Calculated properties

When Cu(111) with adsorbed Si(CH3)2 is calculated with r2SCAN+rVV10//rev-vdW-DF2 (remark: the same calculation in rev-vdW-DF2 missed its lab check), the formation energy (against CH4(g), SiH4(g) and H2(g)) is 0.08 eV. When the reaction LaI2(OH)(g) → LaI(OH)(g) + I(g) is calculated with CCSD(T)//ωB97X-D3(BJ) (remark: not checked against measurements), the bond dissociation energy at 0 K is 3.89 eV. When an O vacancy holding one H (charge 0; as H on metal; the missing O was bonded to 1 Ga and 3 Zn; nearest metals Zn at 1.7 Å, Zn at 2.0 Å, Ga at 2.2 Å, Zn at 2.7 Å and Ga at 3.3 Å) in non-crystalline Ga-Zn oxide of metal composition Ga:Zn = 1:1 is calculated with LAK on r2SCAN geometries (remark: not checked against measurements; a learned potential made the glass; this form is never the stable one in HSE06), the standard deviation of the whole ESR pattern from In, Ga and H hyperfine splittings is 60.5 mT, the standard deviation of the whole ESR pattern from In, Ga and H hyperfine splittings (without the nucleus that adds most) is 2.8 mT and the participation ratio of the spin (as a share of a cell of about 160 atoms) is 0.039. We ran r²SCAN on an O atom (bonded to 2 In and 1 Zn; 2.61 Å from the defect) at an O vacancy holding one H (charge -1; as H on metal; the missing O was bonded to 1 In, 1 Ga and 2 Zn; nearest metals Ga at 2.0 Å, In at 2.1 Å, Zn at 2.3 Å, Zn at 2.4 Å and In at 3.6 Å) in a-InGaZnO4 (remark: not checked against measurements; a learned potential made the glass; it may ionize in a larger cell; metals trap two of the electrons, and in HSE06 such forms are almost never as stable as charge +1; without the cell's charged background, about 0.2 eV higher per unit of positive charge; with the core hole its sign may differ) and found that its initial-state O 1s binding-energy shift (relative to its element's mean in the defect-free film) is -0.36 eV and its initial-state O 1s binding-energy shift (relative to the same atom without the defect) is 0.05 eV. We ran r2SCAN+rVV10 on a short-circuited NiSi2(001)/HfO2(001)/NiSi2(001) capacitor with a ferroelectric Pca2_1 film and Si-terminated electrodes (8 cation planes thick, fluorite-type NiSi2 strained to fit the film, abrupt single-domain model, polarization counted from cubic fluorite, planes counted from the interface that the polarization points away from) (remark: not checked against measurements; the electrode is strained by up to 6.7%; an electrode reconstructed) and found that its out-of-plane polar cation-anion offset in cation plane 2 is 0.28 Å, its out-of-plane polar cation-anion offset in cation plane 3 is 0.28 Å, its out-of-plane polar cation-anion offset in cation plane 4 is 0.28 Å, its out-of-plane polar cation-anion offset in cation plane 5 is 0.28 Å, its out-of-plane polar cation-anion offset in cation plane 6 is 0.29 Å and its out-of-plane polar cation-anion offset in cation plane 7 is 0.28 Å. When Mo(321) with adsorbed MoF4 is calculated with rev-vdW-DF2 (remark: some starts fell apart, so it may be short-lived), the zero-point energy change on adsorption is 0.05 eV, the net Bader charge on the adsorbate is -1.52 e, the work function change on adsorption (one adsorbate per 1.11 nm²) is 0.28 eV and the highest harmonic wavenumber of the adsorbate is 482 cm-1. When the gas-phase reaction Rh(EtCp)(cod) → Rh(EtCp) + cod (cod: 1,5-cyclooctadiene) is calculated with a collision-limit estimate on ωB97M(2)//PBE0-D3(BJ) (remark: not checked against measurements), the log10 of an upper bound on the high-pressure rate constant in s⁻¹ (200 °C) is -22.8, the log10 of an upper bound on the high-pressure rate constant in s⁻¹ (300 °C) is -15.0 and the log10 of an upper bound on the high-pressure rate constant in s⁻¹ (400 °C) is -9.5. We ran r2SCAN ΔSCF on r2SCAN+rVV10 geometries on a C atom (bonded to 3 H and Si; one of 3 alike) of intact adsorbed SiMe3Cl on hydroxylated monoclinic ZrO2(-111), with 4.5 bridging OH per nm² (coverage 0.75 per nm²) (remark: its lab check passed, but had no case like this; at best metastable, as a reacted form is lower) and found that its core-level C 1s binding energy (from the vacuum level of the adsorbate-free surface, calibrated to one measured line) is 289.85 eV. We ran RPBE//r2SCAN+rVV10 on the removal of one surface atom as AgBr(g) on initially bare Ag(100), after adsorbing 3.0 Br per nm² (1.33 nm² cell) (remark: not checked against measurements; an upper bound) and found that its removal energy (at the easiest site found, with any ligands taken from the surface) is 1.99 eV. We ran PBE0-D3(BJ) on the gas-phase reaction Mo(iPr-amd)3 → Mo(iPr-amd)2 + iPr-amd (iPr-amd: N,N'-diisopropylacetamidinato) (remark: not checked against measurements) and found that its bond dissociation enthalpy at 298 K is 359.6 kJ/mol and its reaction entropy at 298 K and 1 bar is 249 J/(mol K). When a vacancy–vacancy defect pair (Va(O)–Va(Si)) in α-quartz silicon dioxide (charge -1, spin 1/2, about C1 symmetry, nucleus: Si with 4 O at 1.60 to 1.62 Å, 6.52 Å from the atom with the most spin) is calculated with DD-PBE0 on HSE06 geometries (remark: the isotropic part lacks core polarization), the isotropic ²⁹Si hyperfine coupling a is -1.09 MHz and the axial ²⁹Si hyperfine coupling b (A∥ = a + 2b) is -0.37 MHz. We ran PBE0-D3(BJ)//ωB97X-D3(BJ) on the reaction MoCl2Br(g) → MoCl2(g) + Br(g) (remark: not checked against measurements) and found that its bond dissociation energy at 0 K is 3.35 eV. We ran r2SCAN+rVV10 on t-phase (P42/nmc) ZrO2 with Al and Sc dopants on 3.12% and 3.12% of the cation sites and compensating vacancies on 1.56% of the O sublattice (fully relaxed Zr30AlScO63 supercell, one special quasi-random structure) and found that its density is 5.950 g/cm³ and its effective polar phonon frequency is 219 cm-1. We ran HSE06 on the oxygen vacancy after NH addition in the near-interface region of an all-amorphous SiO2-on-InGaZnO4 stack (model #2) (z = 6.6 Å into amorphous InGaZnO4, with z = 0 at interface 1) (remark: one site in one model; the passivant doesn't stay bonded at the defect) and found that its net spin moment (charge state 0) is 0.00 μB. When HfO2 (Pca2₁) ((111) film, +1% biaxial strain, homogeneous switching via Pbcm with O crossing the cation planes) is calculated with r2SCAN+rVV10 (remark: not checked against measurements), the switching barrier is 177.9 meV per formula unit, the spontaneous polarization (half the charge switched along c) is 69.5 μC/cm² and the spontaneous polarization (normal to the film) is 40.1 μC/cm². We ran r2SCAN+rVV10 on the reaction Ni(SMe2)* + SMe2(g) → Ni(SMe2)2* at a top Ni atom (originally bonded to 5 Cl) on (10-14) NiCl2 surface (in-plane supercell area: 1.44 nm2) (remark: not checked against measurements) and found that its reaction energy of the ligand's uptake is -0.64 eV.